Within DFT-PBEsol, Pt4SiGe3 (space group Pm) is found to have a cell volume per atom of 16 A^3/atom.
Within DFT-PBEsol, a 2D slab of CuBrCl is found to have a maximum site-projected spin moment of 0.373 μB.